crystal	symmetry	functional	result	expt.
Ga₁₆CuBi₈S₃₁	P1	DFT-r2SCAN	density 4.58 g/cm³; energy above competing phases 56 meV/atom; cohesive energy 3.49 eV/atom	-
SrRb₂Br₄	Pbam	DFT-r2SCAN	density 3.45 g/cm³; energy above competing phases -2 meV/atom; cohesive energy 3.42 eV/atom	-
Sn24Ge7WTe32	R3m	r2SCAN+rVV10	density 6.39 g/cm³; energy above competing phases 66 meV/atom; cohesive energy 3.29 eV/atom; states at Fermi level 0.08 per eV per atom	-
MoSi2-type Ni₂Ta	-	DFT-r2SCAN	density 12.82 g/cm³; energy above competing phases 5 meV/atom; cohesive energy 6.04 eV/atom; states at Fermi level 0.39 per eV per atom	-
BeTa₄B₃	Amm2	DFT-r2SCAN	density 13.71 g/cm³; energy above competing phases -20 meV/atom; cohesive energy 7.56 eV/atom; states at Fermi level 0.20 per eV per atom	-
VGdO₃	Pnma	DFT-r2SCAN	density 7.40 g/cm³; energy above competing phases -64 meV/atom; cohesive energy 6.69 eV/atom	density 7.41 g/cm³ (perovskite, from unit-cell volume)
InSbSi₂Te₆	R3	r2SCAN+rVV10	density 5.54 g/cm³; energy above competing phases -2 meV/atom; cohesive energy 3.23 eV/atom	-
TaSnS₂	P6₃/mmc	r2SCAN+rVV10	density 7.29 g/cm³; energy above competing phases -19 meV/atom; cohesive energy 5.46 eV/atom; states at Fermi level 0.24 per eV per atom	density 7.31 g/cm³ (density from cell, neutron powder diffraction)
GaInTe	I4₁md	DFT-r2SCAN	density 5.25 g/cm³; energy above competing phases 94 meV/atom; cohesive energy 2.73 eV/atom; states at Fermi level 0.05 per eV per atom	-
Bi₂Ca₂Se₅	P3̄m1	DFT-r2SCAN	density 5.76 g/cm³; energy above competing phases 14 meV/atom; cohesive energy 3.63 eV/atom	-
ScYSi₂O₇	C2	DFT-r2SCAN	density 3.75 g/cm³; energy above competing phases -1 meV/atom; cohesive energy 6.87 eV/atom	-
Fe₁₆Hf₆Si₇	Fm3̄m	DFT-r2SCAN	density 9.30 g/cm³; energy above competing phases 63 meV/atom; cohesive energy 5.42 eV/atom; states at Fermi level 0.69 per eV per atom	-